First-principles data

Mn₂Mg₁₁O₁₃ (space group Immm, #71) by r2SCAN+U → electron mass (along b) 0.37 m_e, electron mass (along a) 0.38 m_e, electron mass (along c) 0.41 m_e
CdPbSrO₄ (space group P2/m, #10) by DFT (r2SCAN) → electron mass (at 20° from the normal to the bc plane) 0.31 m_e, electron mass (across that direction) 0.28 m_e
WIn₂Ba₃O₉ (space group P-3m1, #164) by DFT (r2SCAN) → electron mass (in the ab plane) 1.6 m_e
Ti₅Mn₃Sr₇BaO₂₄ (space group Cm, #8) by r2SCAN+U → electron mass (along a) 0.33 m_e, electron mass (along b) 0.33 m_e
La₄N₂Se₃ (space group C2/m, #12) by r2SCAN+rVV10 → electron mass (along b) 0.37 m_e, electron mass (at 14° from the normal to the bc plane) 0.96 m_e, electron mass (at 14° from c) 3.1 m_e
KGe₃As₃ (space group Pnma, #62) by r2SCAN+rVV10 → electron mass (along b) 0.16 m_e, electron mass (along a) 0.99 m_e, electron mass (along c) 1.2 m_e
CdTlRbCl₆ (space group P312, #149) by r2SCAN+rVV10 → electron mass (in the ab plane) 1.2 m_e, electron mass (along c) 1.1 m_e
NaHgF4 (space group C2/m) by DFT (r2SCAN) → electron mass (along a) 2.5 m_e, electron mass (along b) 28 m_e